Q: What does r²SCAN give for Ca2AgZn5 (P21/m, No. 11)?
A: The unit-cell edge length a is 4.341 Å, the cell length b is 9.044 Å and the length of lattice vector c is 8.385 Å.

Task: estimate the r2SCAN+rVV10 result for TlFeBr3 (001) (Pnma, No. 62) (7.5-Å-thick slab).
Answer: IP 4.9 eV

Task: estimate the r²SCAN result for a (10-10) thin film of MgCu3Zn2 (thickness ≈ 11 Å, Pt substituted for the outermost Cu).
Answer: vacuum work function 4.5 eV

Experimentally, Ta2O5 (phase not stated) has a band gap of 4.2 eV (300 K).
Q: What does HLE17 give for Ta2O5 (Pmmn, No. 59)?
A: The theoretical widest band gap in the vicinity of the Fermi level is 2.496 eV and the theoretical energy separation between the highest filled and lowest empty states is 2.496 eV.

Task: estimate the r²SCAN result for a neutral Ag-on-Sc antisite in Sc2FeAg (P4/mmm) (32-atom cell).
Answer: mean radial shift ⟨Δr⟩ of the defect's first neighbours (negative if inward) -0.026 Å and maximum host-atom displacement 0.177 Å

Task: estimate the HSE result for CaCu2Zn2 (100) (I4/mmm, No. 139) (6.2-Å-thick slab).
Answer: electronic density of states near the Fermi level (within about 0.2 eV) 0.287 states/eV per atom

Task: estimate the mBEEF result for W substituting for Sc in ScHfZr2N (P2/m, No. 10) (1/6 substitution).
Answer: electronic density of states near the Fermi level (within about 0.4 eV) 0.805 states/eV per atom

Q: What does r²SCAN give for Mg substituting for Ag in Ag3VS3Se (R3m, No. 160) (1/12 substitution)?
A: The substitution energy E_sub is -2.3 eV.

Task: estimate the HSE result for Pt3CuAl2 (P4/mmm, No. 123).
Answer: electronic density of states near the Fermi level (within about 0.4 eV) 0.234 states/eV per atom

Q: What does GGA-PBEsol give for Cs2PtHgBr6 (100) (I4/mmm, No. 139) (3.9-Å-thick slab)?
A: The electron affinity is 4.1 eV.

Task: estimate the GAM result for the (110) surface of Hf2AgCu (P4mm) (7.0 Å film).
Answer: theoretical electronic band gap 0.0 eV

Task: estimate the r²SCAN result for ordered Hf0.5ZrTi0.5S3O (C2, No. 5) (remark: doubtful).
Answer: me* 4.17 m_e

Task: estimate the mBEEF result for Sb substituting for Se (next to 1 Mo and 2 Nb) in NbMo3S6Se2 (Pm, No. 6) (1/4 substitution).
Answer: electronic density of states near the Fermi level (within about 0.4 eV) 0.232 states/eV per atom

Measurements on LiTaO3 (R3c) find a band gap of 4.6 eV.
Q: What does B3PW91 give for ferroelectric LiTaO3?
A: The theoretical widest band gap in the vicinity of the Fermi level is 5.648 eV and the theoretical energy separation between the highest filled and lowest empty states is 5.648 eV.

Q: What does r²SCAN give for a neutral vacancy on the Pd sublattice (next to 2 Ag and 10 Pd) in Pd7Ag (Fm-3m, No. 225) (supercell of 32 atoms)?
A: The mean radial shift ⟨Δr⟩ of the defect's first neighbours (negative if inward) is -0.042 Å and the maximum host-atom displacement is 0.075 Å.

Q: What does r2SCAN+rVV10 give for Br substituting for S in TiS (P-6m2, No. 187) (1/18 substitution)?
A: The substitution energy E_sub is 2.3 eV.

Q: What does PBEsol+DMFT give for Zn substituting for Fe (site 2 of 3) in Fe6Co3PtNi2 (P4/mmm, No. 123) (16.7% Zn doping)?
A: The largest long-lived d-shell local moment in the paramagnetic state is 2.551 μB and the highest instantaneous on-site magnetic moment of the d electrons is 2.769 μB.

Q: What does LDA give for Mn3FeBC3 (Pm, No. 6)?
A: The magnetic moment is 0.8 μB per atom.

Q: What does SOGGA give for LaZrCu (001) (Cmcm, No. 63) (9.9-Å-thick slab)?
A: The electronic density of states near the Fermi level (within about 0.2 eV) is 1.172 states/eV per atom.

Q: What does r²SCAN give for TaRh2Ni (100) (I4/mmm, No. 139) (5.8-Å-thick slab)?
A: The electronic density of states near the Fermi level (within about 0.2 eV) is 0.865 states/eV per atom.

Q: What does r²SCAN give for K substituting for Ba (5-fold site) in Ba5Al6 (P-6m2, No. 187) (1/15 substitution)?
A: The electronic density of states near the Fermi level (within about 0.4 eV) is 0.616 states/eV per atom.

Q: What does GGA-PBEsol give for a (0001) film of MgGa2 (about 10 Å thick)?
A: The unit-cell edge length a is 4.298 Å, the average distance from each atom to its closest neighbor is 2.720 Å and the geometric thickness (center to center of the outermost atoms) is 9.874 Å.

Q: What does HSE give for ordered CdSiP1.5As0.5 (C2, No. 5)?
A: The theoretical electronic band gap is 2.0 eV.

Task: estimate the SevenNet-l3i5+D3(BJ) (machine-learned potential) result for a neutral Sn-on-Pd antisite in PdSnS4 (C2/m, No. 12) (36-atom cell, chemical potentials of the pure elements).
Answer: energy of formation -0.6 eV

Task: estimate the r²SCAN result for ordered Mg0.25Cd0.75S0.75Se0.25 (Pmmm, No. 47).
Answer: Debye temperature from elastic constants 329.4 K

Q: What does WC give for MnP-type PtGe (110) (Pnma, No. 62) (7.8-Å-thick slab)?
A: The electronic density of states near the Fermi level (within about 0.2 eV) is 0.407 states/eV per atom.

Q: What does r²SCAN give for YPo (10-10) (Fm-3m, No. 225) (3.8-Å-thick slab)?
A: The average distance from each atom to its closest neighbor is 3.060 Å, the film thickness t from the outermost nuclear positions is 3.979 Å and the minimum atomic pair distance r_min is 3.001 Å.

Task: estimate the r2SCAN+SOC result for the (11-20) surface of HfWSi2C4 (P3m1) (4.8 Å film) (remark: doubtful: it includes the strain energy of another functional's geometry).
Answer: surface energy 1.8 J m-2

Task: estimate the optB86b-vdW result for Si substituting for N (6-fold site) in ZnHfN2 (P3m1, No. 156) (1/18 substitution).
Answer: net spin magnetic moment per cell 0.999 μB and maximum local spin moment 0.195 μB

Task: estimate the GGA-PBEsol result for BaLaSiGe (Cmc21, No. 36).
Answer: theoretical electronic band gap 0.0 eV

Task: estimate the evGW0@r2SCAN result for Zr substituting for Ti in Ti2SnO6 (P-31m) (1 in 6).
Answer: theoretical widest band gap in the vicinity of the Fermi level 3.845 eV and theoretical energy separation between the highest filled and lowest empty states 3.845 eV

Task: estimate the HISS result for Sc4CoRu3C8 (I-42m).
Answer: atomic volume 11 Å^3/atom